Simulation summary

Within PBE, HfTiSi2O8 (I-4m2) is found to have a formation enthalpy of -2.98 eV/atom.
Within optB88-vdW, TaNbSe2Te2 (P3m1) is found to have a formation enthalpy of -0.58 eV/atom.
Within rVV10, SnGe3S4 (Pm) (remark: doubtful: it includes the strain energy of another functional's geometry) is found to have a formation enthalpy of -0.47 eV/atom.
Within PET-OMat-S (machine-learned potential), CsRbTeI6 (F-43m) is found to have a formation enthalpy of -0.94 eV/atom.
Within PBEsol, MgPbSSe (R3m) (remark: doubtful: it includes the strain energy of another functional's geometry) is found to have a formation enthalpy of -0.90 eV/atom.
Within PW91, TaNbC2 (P-3m1) (remark: doubtful: it includes the strain energy of another functional's geometry) is found to have a formation enthalpy of -0.61 eV/atom.
Within LDA, TiGaO3 (R3c) is found to have a formation enthalpy of -2.60 eV/atom.
CsPbIBr2 (P4/mmm) was studied in r2SCAN+D3(BJ) (remark: doubtful: it includes the strain energy of another functional's geometry), where its formation enthalpy equals -1.56 eV/atom.